## slab of Si(111) whose top-layer atoms are each capped with one H, etch step (*Si)GeH2Cl + HF(g) → *SiH + GeH2ClF(g) (HF breaking the last Ge-Si back bond), 1.15 nm² cell
r2SCAN+rVV10 results
newly formed Si–H bond distance in the product state: 1.50 Å